We ran DFT-PBEsol on AlMo2Sb3 (No. 115) (lattice parameters set to Nb2AlSb3 values) and found that its ρλ figure of merit for c-axis transport is 36.16 10⁻¹⁶ Ω m².